First-principles data

Zn<sub>4</sub>SeS<sub>3</sub> in P-43m, palladium interstitial, an ordered alloy by hybrid DFT (HSE06) → distance from the Pd atom to its nearest neighbour, S (charge +2) 2.63 Å, distance from the Pd atom to its nearest neighbour, Zn (charge +1) 2.59 Å, distance from the Pd atom to its nearest neighbour, S (charge 0) 2.45 Å